DFT results

Within r²SCAN+rVV10, niobium trisulfide-HP (P21/m) is found to have a mean phonon frequency (Nb) of 208 cm-1 and a mean phonon frequency (S) of 277 cm-1.
magnesium platinum oxide (Mg2Pt3O8) (C2/m) was studied in r2SCAN, where its mean phonon frequency (Mg) equals 300 cm-1, its mean phonon frequency (Pt) equals 205 cm-1 and its mean phonon frequency (O) equals 501 cm-1.
Within r2SCAN, palladium scandium oxide (Pd2Sc2O7) (Fd-3m) is found to have a mean phonon frequency (Pd) of 279 cm-1, a mean phonon frequency (Sc) of 223 cm-1 and a mean phonon frequency (O) of 482 cm-1.
Within r2SCAN, calcium palladium fluoride (CaPdF6) (P-31c) is found to have a mean phonon frequency (Ca) of 215 cm-1, a mean phonon frequency (Pd) of 279 cm-1 and a mean phonon frequency (F) of 312 cm-1.
Within r2SCAN, β-MgMoO4 (C2/m) is found to have a mean phonon frequency (Mg) of 308 cm-1, a mean phonon frequency (Mo) of 300 cm-1 and a mean phonon frequency (O) of 447 cm-1.
cesium gadolinium molybdenum oxide (CsGdMo2O8) (P2/c) was studied in r2SCAN, where its mean phonon frequency (Cs) equals 53 cm-1, its mean phonon frequency (Gd) equals 128 cm-1, its mean phonon frequency (Mo) equals 284 cm-1 and its mean phonon frequency (O) equals 434 cm-1.
AsSeI (P21/c) was studied in r²SCAN+rVV10, where its mean phonon frequency (As) equals 147 cm-1, its mean phonon frequency (Se) equals 140 cm-1 and its mean phonon frequency (I) equals 74 cm-1.
intermetallic TaRu3 (Pm-3m) was studied in r2SCAN, where its mean phonon frequency (Ta) equals 113 cm-1 and its mean phonon frequency (Ru) equals 161 cm-1.
Within r²SCAN+rVV10, Ga4BiAs3 (P-43m) is found to have a mean phonon frequency (Ga) of 169 cm-1, a mean phonon frequency (Bi) of 100 cm-1 and a mean phonon frequency (As) of 176 cm-1.
calcium lanthanum silver telluride (CaLaAgTe3) (P21/m) was studied in r²SCAN+rVV10, where its mean phonon frequency (Ag) equals 84 cm-1, its mean phonon frequency (Ca) equals 166 cm-1, its mean phonon frequency (La) equals 97 cm-1 and its mean phonon frequency (Te) equals 97 cm-1.
potassium manganese molybdenum oxide (K4MnMo4O15) (P-3) was studied in r²SCAN+U, where its mean phonon frequency (K) equals 125 cm-1, its mean phonon frequency (Mn) equals 187 cm-1, its mean phonon frequency (Mo) equals 286 cm-1 and its mean phonon frequency (O) equals 427 cm-1.
silicon ditelluride (P21/c) was studied in r²SCAN+rVV10, where its mean phonon frequency (Si) equals 322 cm-1 and its mean phonon frequency (Te) equals 96 cm-1.